DFT results

Sc4TiIn5(110) surface (P4/mmm, No. 123), 4.4-Å-thick slab
functional: HISS
DOS near EF (about ±0.2 eV): 0.245 states/eV per atom
DOS spin polarization near EF: 26.26 %
maximum local spin moment: 1.476 Bohr magnetons

AuAg (P-6m2, No. 187)
functional: DFT (PBEsol)
DOS near EF (about ±0.2 eV): 0.289 states/eV per atom
average band velocity magnitude at EF: 12.75 10⁵ m/s

Mg4Ag3Sn(11-20) surface (R-3m, No. 166), 4.7-Å-thick slab
functional: DFT-LDA
DOS near EF (about ±0.2 eV): 0.359 states/eV per atom

Hf6In2N(0001) surface (P-3m1, No. 164), 20.4-Å-thick slab
functional: vdW-DF3-opt2
DOS near EF (about ±0.2 eV): 1.132 states/eV per atom

Sc2Ru3Al(100) surface (Cmmm, No. 65), 10.8-Å-thick slab
functional: r²SCAN+SOC
DOS near EF (about ±0.2 eV): 0.889 states/eV per atom

CoAg3Al3 (R3m), (11-20) surface, 7.1 Å film
functional: r2SCAN meta-GGA
remark: doubtful: the cells may differ in a second way, such as a distortion that only some of them made, so their differences needn't come from the stated change
DOS near EF (about ±0.2 eV): 0.337 states/eV per atom
DOS spin polarization near EF: -16.34 %

CaAg4Zn2 (I4/mmm, No. 139)
functional: DFT (PBEsol)
DOS near EF (about ±0.2 eV): 0.341 states/eV per atom

La2RhAs2 (P63/mmc), (10-10) surface, 11.0 Å film
functional: HSE12
DOS near EF (about ±0.2 eV): 0.365 states/eV per atom

PtPS(001) surface (P213, No. 198), 5.8-Å-thick slab
functional: DFT (PBEsol)
DOS near EF (about ±0.2 eV): 0.380 states/eV per atom

Ba6Pt2Au (P-31m, No. 162)
functional: r2SCAN meta-GGA
DOS near EF (about ±0.2 eV): 0.630 states/eV per atom

ZrRh8Sb2 (Immm), (001) surface, 18.2 Å film
functional: HSE06 hybrid DFT
DOS near EF (about ±0.2 eV): 0.638 states/eV per atom

Hf2TiC2(001) surface (C2/m, No. 12), 5.9-Å-thick slab
functional: r²SCAN+rVV10
DOS near EF (about ±0.2 eV): 0.458 states/eV per atom